First-principles data

Rb$_{2}$GeTeO$_{6}$ in Imma by HSE06 => calculated minimum direct energy gap 1.79 eV, calculated E$_{gap}$ with SO coupling 1.71 eV
TaNb$_{4}$C$_{4}$ in I4/m, neutral point defect $\mathrm{V_{C}}$ by r2SCAN => change in total cell magnetization due to one vacancy 0.00 Bohr magnetons